| Crystal | Symmetry | Theory | Volume [Å³/atom] |
|---|---|---|---|
| Na6IrO6(O2) | P-1 | r2SCAN | 12.2 |
| CeGd4P5 | #12 | r2SCAN | 24.0 |